DFT results

As diffusion along the coincident-site Rh(111)/Al2O3(0001) heterointerface (Al-terminated α-Al2O3), 3:1 supercell match, relative rotation 30°, with the strain (-2.2% and -2.2%) applied to Al2O3 / r2SCAN meta-GGA (remark: this method missed its lab check; an idealized interface; the cell's two interfaces act on each other across the thin layer) / segregation energy relative to the most stable site in bulk Rh (negative = favourable) -0.55 eV
Zr diffusion within the Σ5 symmetric tilt grain boundary with (210) boundary plane and [001] tilt axis in fcc Rh / RPBE (remark: the same calculation in r2SCAN missed its lab check) / segregation energy relative to the most stable site in bulk Rh (negative = favourable) -0.57 eV